| crystal | symmetry | case | theory | result |
|---|---|---|---|---|
| Zr$_{2}$S | P6$_{3}$/mmc | 10 GPa | HSE06 | DOS near E$_{F}$ (about ±0.2 eV) 0.291 states/eV per atom |
| CrRu2 | C2/m | +2.4% biaxial strain in the (001) plane | rev-vdW-DF2 | DOS near E$_{F}$ (about ±0.2 eV) 1.093 states/eV per atom |
| Co$_{3}$Pd | Imm2 | - | PBEsol | atomic volume 12 Å3/atom |
| S$_{8}$O | Pca2$_{1}$ | 4 GPa | rev-vdW-DF2 | calculated minimum direct band gap 1.778 eV |